With RPBE on rescaled r2SCAN geometries, we obtain for the Nb-Al compound Nb3Al (space group Pm-3n) (remark: not checked against measurements) a bulk Sharvin conductance per unit area in the [111] direction at room temperature of 1.01 ×10¹⁵ S/m². Calculations on the NH3 adsorbate on Ru(10-15) precovered with ethylcyclopentadienyl at an areal density of 1.8 nm⁻² (surface cell area 1.69 nm²) with optB88-vdW//rev-vdW-DF2 (remark: the same calculation in rev-vdW-DF2 missed its lab check on clean surfaces) yield an adsorption energy E_ads (negative = bound) of -1.02 eV.